Computed values

- trigonal LaScTe₃ (space group #156), 2D sheet, 2-layer slab: HSE (remark: doubtful: the gap is so narrow that the bands may be crossed or inverted) calculated lowest direct band-gap energy E_dir 0.525 eV
- tetragonal Sr₂HfZrO₆(100) surface (space group #87), film thickness 8.6 Å: HSE calculated lowest direct band-gap energy E_dir 5.080 eV
- hexagonal CaFCl(112̄0) surface (space group #194), film thickness 7.8 Å: r²SCAN calculated lowest direct band-gap energy E_dir 6.118 eV
- Pb5S3Se2 (space group Immm): HSEsol calculated lowest direct band-gap energy E_dir 0.796 eV
- rhombohedral NaLaO₂ (space group #166): GGA-PBEsol calculated lowest direct band-gap energy E_dir 4.346 eV
- tetragonal Ba₂SnPbO₆(100) surface (space group #87), film thickness 5.9 Å: r²SCAN calculated lowest direct band-gap energy E_dir 1.615 eV
- ε-In₂S₃: HSE06@PBE calculated lowest direct band-gap energy E_dir 1.346 eV; vs measured: In2S3 (β, I41/amd): smallest direct gap = 2.0 eV (300 K, optical)
- PtS2 (space group P-3m1): optB88-vdW (remark: doubtful: it relaxed to a cell whose proportions differ from the given one's by over 8%) calculated lowest direct band-gap energy E_dir 0.763 eV